First-principles data

Mg2ZrO4 in #12
functional: DFT (r2SCAN)
per-atom electron population of the occupied Zr(4d) states: 1.7
centroid of the occupied Zr 4d PDOS (E_VBM = 0): -2.90 eV
per-atom electron population of the occupied O(2p) states: 5.2
centroid of the occupied O 2p PDOS (E_VBM = 0): -1.81 eV

ZnBrCl in #36
functional: r2SCAN+rVV10
per-atom electron population of the occupied Zn(3d) states: 10
centroid of the occupied Zn 3d PDOS (E_VBM = 0): -5.28 eV
per-atom electron population of the occupied Br(4p) states: 5.6
centroid of the occupied Br 4p PDOS (E_VBM = 0): -1.32 eV
per-atom electron population of the occupied Cl(3p) states: 5.7
centroid of the occupied Cl 3p PDOS (E_VBM = 0): -1.96 eV